With PBEsol, we obtain for a single Co adatom at a close-packed step on the Cu(100) surface an energy at the lower step edge relative to the terrace of -0.525 eV.
With PBEsol, we obtain for a single Mo adatom at a close-packed step of Ir(100) an energy at the lower step edge relative to the terrace of -0.319 eV.
With r²SCAN+rVV10, we obtain for a single Pt adatom at a close-packed step on the Mo(110) surface (remark: the slab's magnetism may be an artefact) an energy at the lower step edge relative to the terrace of -0.422 eV.
With PBEsol, we obtain for an isolated W adatom at the B-type step (triangular microfacet) on Pt(111) (remark: the adatom is metastable, as it's lower once it enters or rearranges the surface) an energy at the lower step edge relative to the terrace of -1.390 eV.
With RPBE, we obtain for Rh/Rh(111), single adatom at an A-type step with alternating Rh and Ag edge atoms (remark: the adatom is metastable, as it's lower once it enters or rearranges the surface; the added element's arrangement is assumed) an energy at the lower step edge relative to the terrace of -0.822 eV.
With PBEsol, we obtain for a single Ru adatom at a B step of stepped Ru(0001) (triangular microfacet, every third step-edge site being Ti) (remark: the adatom is metastable, as it's lower once it enters or rearranges the surface; functionals disagree on its spin; the added element's arrangement is assumed) an energy at the lower step edge relative to the terrace of -0.641 eV.
Calculations on a single Ru adatom at a B step (with a triangular microfacet) of fcc Co(111) with RPBE yield an energy at the lower step edge relative to the terrace of -0.617 eV.
With r²SCAN+rVV10, we obtain for an isolated gold adatom at an A step on Au(111) an energy at the lower step edge relative to the terrace of -0.792 eV.